Simulation summary

r2SCAN meta-GGA predicts that orthorhombic YLuZr2Co2Ni2Al2 [#25] has a volume of 16.9 Å³/atom.

r2SCAN meta-GGA predicts that an Au_Si center in β-ZrSi [#63] (1 in 12) has a density of states within about 0.4 eV of the Fermi level of 0.385 states/eV per atom.

r2SCAN meta-GGA predicts that the (0 1 0) surface of triclinic Ca3SiO4Br2 [#2] (14.6 Å film) has an electron affinity of 1.49 eV.

HSE06 hybrid DFT gives the (001) surface of Pt6Ni2Al [C2/m] (7.7 Å film) (remark: doubtful) a work function of 5.07 eV.

DFT (PBEsol) predicts that a Ga_Mn⁰ center in tetragonal Cu2MnGaSe4 [#121] (32-atom cell) has a density of states within about 0.4 eV of the Fermi level of 0.317 states/eV per atom, a spin polarisation near the Fermi level of 59.22 %, a net spin moment of the cell of 12 μB and a largest spin moment on one atom of 3.837 μB.

r2SCAN meta-GGA predicts that a Sr_Ag center in L12 Ag3In (1 in 24) has a lattice constant a of 4.244 Å, a mean distance from the doped site to its 12 nearest neighbours of 3.148 Å and a change in volume per atom of 4.250 %.

r2SCAN+D3(BJ) gives a two-dimensional crystal of trigonal SbSe2 [#164] (5 layers) a density of states within about 0.2 eV of the Fermi level of 0.543 states/eV per atom.

TM gives a neutral Zn vacancy in MgSn2ZnO4 [Pm] (32-atom cell, from the pure elements) (remark: doubtful: it includes the strain energy of another functional's geometry) a formation energy of 2.11 eV.

rVV10 gives a Fe_Ga center (site 3 of 3) in trigonal InGa3Al4Se8 [#156] (1 in 9) a net spin moment of the cell of 3 μB and a largest spin moment on one atom of 2.687 μB.

HSE06 hybrid DFT gives the (0 0 1) surface of monoclinic IrSiTe [#14] (11.6 Å film) a calculated band gap of 0.00 eV.

HSE06+D3 gives a two-dimensional crystal of monoclinic ZrSn2S4Se2 [#12] (1 layer) an ionization energy of 6.87 eV.

DFT (PBEsol) predicts that the (0 0 1) surface of orthorhombic Hf3TiIn [#63] (4.4 Å film) has a density of states within about 0.2 eV of the Fermi level of 1.216 states/eV per atom.

HSE06 hybrid DFT predicts that a (111) film of Sr2Rh (about 8 Å thick) has a calculated band gap of 0.00 eV.

r2SCAN meta-GGA gives a Zn_Ni center (site 1 of 3) in tetragonal Fe4PtNi3 [#123] (1 in 12) a density of states within about 0.4 eV of the Fermi level of 0.622 states/eV per atom, a spin polarisation near the Fermi level of -55.41 %, a net spin moment of the cell of 55.66 μB and a largest spin moment on one atom of 3.035 μB.

PET-OMat-S (machine-learned potential) gives orthorhombic HfIrAl2 [#63] a shear modulus (Hill average) of 63.86 GPa, a Young's modulus (Hill average) of 167.1 GPa, a Poisson's ratio (Hill average) of 0.308, a longitudinal speed of sound in a polycrystal of 4.712 km/s, a transverse speed of sound in a polycrystal of 2.480 km/s and an elastic Debye temperature of 321.2 K.

WC predicts that a Te_Rh⁰ center in rhombohedral KRhTe2 [#166] (28-atom cell, from the pure elements) (remark: doubtful: it includes the strain energy of another functional's geometry) has a formation energy of 1.73 eV.

DFT-LDA predicts that an Ag_Ti center in hexagonal Ti2GaN [#194] (1 in 16) has a density of states within about 0.4 eV of the Fermi level of 0.421 states/eV per atom.

r2SCAN meta-GGA predicts that a neutral O vacancy (site 1 of 4) in Cu2ZnO4 [R3m] (28-atom cell, from the pure elements) has a formation energy of 0.33 eV.

HSE06 hybrid DFT gives the (0 0 1) surface of cubic PtBiS [#198] (6.3 Å film) a calculated smallest direct gap of 0.803 eV.

r2SCAN+rVV10 gives Ta3Sn [Pm-3n] (remark: doubtful: it includes the strain energy of another functional's geometry) a formation energy of -0.10 eV/atom.

DFT (PBEsol) predicts that monoclinic Fe4Pt3Ni5 [#6] has a lattice constant a of 5.155 Å, a lattice constant b of 3.629 Å and a lattice constant c of 8.139 Å.

r2SCAN meta-GGA predicts that the (11-20) surface of La3GeS2 [P-3m1] (4.2 Å film) (remark: doubtful) has a density of states within about 0.2 eV of the Fermi level of 0.468 states/eV per atom.

DFT (PBEsol) gives a Be_Ge center in α-PbO2-type GeO2 [#60] (1 in 16) a substitution energy of 2.71 eV.

DFT (PBEsol) gives a Li_Cu center in hexagonal TiCu3 [#194] (1 in 18) a substitution energy of 0.39 eV.